At the r²SCAN level, a Si dangling bond (backed by two Si and one Ge, a model of the Pb1 centre) with added H near the interface of SiO2 on Si0.5Ge0.5(001) strained to Si (1.0 Å into the Si0.5Ge0.5 from interface 1) (remark: one site in one model; this method missed its lab check) shows a Si-H bond length (charge state 0) of 1.474 Å, a harmonic Si-H stretch wavenumber (charge state 0) of 2289 cm-1, an anharmonic Si-H stretch wavenumber (charge state 0) of 2229 cm-1, a harmonic Si-D stretch wavenumber (charge state 0) of 1647 cm-1 and an anharmonic Si-D stretch wavenumber (charge state 0) of 1616 cm-1.